{"compound": "tetragonal Hf4RhAg", "space_group": "No. 123", "method": "GGA-PBEsol", "lowest optical phonon at the zone centre (negative if imaginary) [cm⁻¹]": 58.00, "resistivity from phonons at 300 K (in the basal plane) [μΩ cm]": 18.71, "resistivity from phonons at 300 K (along c) [μΩ cm]": 44.13, "electron-phonon coupling constant λ": 0.300, "electrons' mean free path at 300 K [nm]": 7.953}
{"compound": "CaHg", "space_group": "Cmcm", "method": "r²SCAN", "lowest optical phonon at the zone centre (negative if imaginary) [cm⁻¹]": 50.38}
{"compound": "monoclinic In6P4SbAs", "space_group": "No. 8", "system": "-1.5% (010) biaxial strain", "method": "r²SCAN", "lowest optical phonon at the zone centre (negative if imaginary) [cm⁻¹]": 33.92}
{"compound": "tetragonal MgNi2Al", "space_group": "No. 123", "system": "uniaxial [110] strain of +0.75%", "method": "GGA-PBEsol", "lowest optical phonon at the zone centre (negative if imaginary) [cm⁻¹]": 170.5}
{"compound": "monoclinic MoGeO2", "space_group": "No. 12", "system": "-3% (010) biaxial strain", "method": "HSE", "lowest optical phonon at the zone centre (negative if imaginary) [cm⁻¹]": 67.41}
{"compound": "cubic Ru2Si", "space_group": "No. 225", "method": "optB88-vdW", "lowest optical phonon at the zone centre (negative if imaginary) [cm⁻¹]": 185.6}
{"compound": "CdI2-type HfSe2", "system": "+1.6% uniaxial deformation along [1-100], cell otherwise fixed", "method": "DFT-LDA", "lowest optical phonon at the zone centre (negative if imaginary) [cm⁻¹]": 98.24}
{"compound": "tetragonal TiGeAs", "space_group": "No. 107", "method": "optB88-vdW", "lowest optical phonon at the zone centre (negative if imaginary) [cm⁻¹]": 106.3}
{"compound": "orthorhombic Nb5Pb", "space_group": "No. 65", "method": "r²SCAN", "lowest optical phonon at the zone centre (negative if imaginary) [cm⁻¹]": 84.21}
{"compound": "tetragonal V2Ni3", "space_group": "No. 139", "system": "cell parameters taken from V2Pd3", "method": "HSE", "lowest optical phonon at the zone centre (negative if imaginary) [cm⁻¹]": 69.09}
{"compound": "cubic KBaP", "space_group": "No. 216", "method": "PBEsol+D3(BJ)", "lowest optical phonon at the zone centre (negative if imaginary) [cm⁻¹]": 122.7}
{"compound": "monoclinic ordered SrBr0.75Cl1.25", "space_group": "No. 6", "system": "[100]–[010] shear strain: +3.6%", "method": "r²SCAN", "lowest optical phonon at the zone centre (negative if imaginary) [cm⁻¹]": 30.73, "mean electronic relative permittivity": 2.760, "long-wavelength refractive index (mean over directions)": 1.661}